Compound	Space group	Theory	Compression modulus [GPa]
magnesium nitride chloride	No. 166	r²SCAN	89
CaLa4O2N3	R-3m	r2SCAN+rVV10	124
Ag₂CdSiS₄	No. 121	r²SCAN	64
Heusler Fe₂TiSi	-	r²SCAN	251
YPdSb	No. 186	r2SCAN+rVV10	98
Y₆RuTe₂	No. 189	r2SCAN+rVV10	64
Mg7NiMo16O32	Cmm2	r2SCAN+U	158
VSbS₃	No. 148	r2SCAN+rVV10	37
Sn(PO₄)(OH)·H₂O	No. 14	r²SCAN	63
Mg₆Ti₉N₁₆	No. 166	r²SCAN	207
Na₃Ga(PO₄)₂	No. 2	r²SCAN	53
Y10Rh3Pd27	I4/m	r²SCAN	140
Na5TlC12(BH4)2	P-3m1	r²SCAN	66
Zr57O23	P321	r²SCAN	151
Ni₄MnRe₂As₄TeO₂₆	No. 143	r2SCAN+U+rVV10	99
Bi2CdS4	Fd-3m	r2SCAN+rVV10	65
AlCrMoO₆	No. 102	r2SCAN+U	229
Sn2GeS6	P-31m	r2SCAN+rVV10	37
Li2Pd2Be	Immm	r²SCAN	69
Rb₁₀K₉In(N₃)₂₀	No. 1	r2SCAN+rVV10	25
Pt2AgAu3	Cmcm	r2SCAN+rVV10	190
Ca₃Pd₄Pb₁₃	No. 223	r²SCAN	56
NaOH·H₂O	No. 2	r2SCAN+rVV10	31
Ti₃Mo₂Tc₂	No. 63	r²SCAN	206
WIr₈Pb	No. 139	r²SCAN	139
MgPt₄In	No. 139	GGA-PBEsol	194
La₃Cu₃Bi₄	No. 220	r2SCAN+rVV10	71
La₄MgNi	No. 216	GGA-PBEsol	42
CsRu8Si6As2	P4/mmm	r²SCAN	103
Na₂MoO₂F₄·H₂O	No. 19	r2SCAN+rVV10	26
CrFe2Pd4	C2/m	r²SCAN	169
magnesium boronitride	No. 194	r²SCAN	108